First-principles data

formula & space group & theory & bulk modulus [GPa] \\
\hline
Sr$_{2}$GeI$_{2}$ & P2$_{1}$/m, No. 11 & r2SCAN+rVV10 & 28 \\
BaZnPbSb & I4/mmm, No. 139 & r2SCAN+rVV10 & 39 \\